Calculated properties

| Crystal | Symmetry | Theory | Result |
|---|---|---|---|
| ordered Hf0.5Zr0.5O2 | I41/a, #88 | r2SCAN | crystallographic density D_x 8.301 g/cc; unit-cell edge length a 5.066 Å; unit-cell edge length c 10.40 Å |
| Zr2ScFe2Cu | I4mm | r2SCAN | crystallographic density D_x 6.936 g/cc; average nearest-neighbor distance 2.709 Å; unit-cell edge length a 4.437 Å; unit-cell edge length c 19.59 Å; average distance d_avg from Sc to the 13 nearest atoms 2.897 Å; average distance d_avg from Zr to the 13 nearest atoms 2.904 Å |
| GaAlBAs2P | C2, #5 | HSE06 | crystallographic density D_x 4.269 g/cc; average nearest-neighbor distance 2.243 Å; unit-cell edge length a 5.243 Å; b-axis length 16.34 Å; unit-cell edge length c 5.236 Å; lattice parameter β (conventional cell) 90.25 deg |
| K4InGa3S8 | P1, #1 | r2SCAN | crystallographic density D_x 2.900 g/cc; average nearest-neighbor distance 2.496 Å; unit-cell edge length a 6.409 Å; b-axis length 6.432 Å; unit-cell edge length c 10.24 Å; average distance d_avg from In to the 4 nearest atoms 2.469 Å |
| Sn8Ge4Pb3Si | Pm, #6 | PBEsol | crystallographic density D_x 6.177 g/cc; average nearest-neighbor distance 2.674 Å; unit-cell edge length a 7.765 Å; b-axis length 4.457 Å; unit-cell edge length c 14.89 Å; lattice parameter β (conventional cell) 99.70 deg |
| Ti2Au2AlTl | P-4m2, #115 | HSE06 | crystallographic density D_x 10.09 g/cc; average nearest-neighbor distance 2.658 Å; average distance d_avg from Al to the 4 nearest atoms 2.606 Å; average distance d_avg from Tl to the 4 nearest atoms 2.760 Å |
| Al4GaN3As2 | P1, #1 | HSE06 | crystallographic density D_x 4.241 g/cc; average nearest-neighbor distance 2.020 Å; unit-cell edge length a 4.890 Å; b-axis length 5.906 Å; unit-cell edge length c 5.997 Å; average distance d_avg from Al to the 2 nearest atoms 1.932 Å |
| HfTi2ZrO | P4/mmm, #123 | r2SCAN | crystallographic density D_x 7.787 g/cc; average nearest-neighbor distance 2.333 Å; average distance d_avg from Hf to the 2 nearest atoms 2.223 Å; average distance d_avg from Ti to the 2 nearest atoms 2.139 Å |
| Hf3TiZr4O4 | P3m1, #156 | r2SCAN | crystallographic density D_x 9.150 g/cc; average nearest-neighbor distance 2.274 Å; unit-cell edge length a 6.412 Å; unit-cell edge length c 5.160 Å; average distance d_avg from Hf to the 3 nearest atoms 2.283 Å; average distance d_avg from Ti to the 3 nearest atoms 2.217 Å |
| SrCaY4O8 | Amm2, #38 | r2SCAN | crystallographic density D_x 4.998 g/cc; average nearest-neighbor distance 2.266 Å; unit-cell edge length a 11.00 Å; b-axis length 3.333 Å; unit-cell edge length c 11.08 Å; average distance d_avg from Sr to the 6 nearest atoms 2.588 Å |
| AgNbSeS2 | Cmc21, #36 | r2SCAN | crystallographic density D_x 5.927 g/cc; average nearest-neighbor distance 2.529 Å; unit-cell edge length a 3.445 Å; b-axis length 14.04 Å; unit-cell edge length c 7.965 Å |
| Hf2TiN2 | C2/m, #12 | r2SCAN | crystallographic density D_x 11.09 g/cc; average nearest-neighbor distance 2.110 Å; unit-cell edge length a 10.03 Å; b-axis length 4.597 Å; unit-cell edge length c 6.150 Å; lattice parameter β (conventional cell) 113.9 deg |